Q: What does HSE06 give for a C-on-Si antisite paired with an O substitutional on C (C_Si–O_C) in 3C-SiC (3C polytype, charge +1, spin 1/2, about C3v symmetry, nucleus: Si with 4 C at 1.87 to 1.92 Å, 2.67 Å from the atom with the most spin, mean of 3 alike) (remark: the isotropic part lacks core polarization)?
A: The isotropic HFCC of ²⁹Si is -49.5 MHz and the ²⁹Si anisotropic hyperfine parameter b (with A∥ = a + 2b) is -3.42 MHz.

Q: What does PBEsol on HSE06 geometries give for Zn on Si's site next to interstitial Ni in diamond cubic Si [Fd-3m] (charge 0, spin 1, about C3v symmetry, nucleus: Si with 4 Si at 2.36 Å, 5.99 Å from the atom with the most spin, mean of 6 alike) (remark: the ground state is unsure; the isotropic part lacks core polarization)?
A: The isotropic HFCC of ²⁹Si is -6.45 MHz and the ²⁹Si anisotropic hyperfine parameter b (with A∥ = a + 2b) is -1.68 MHz.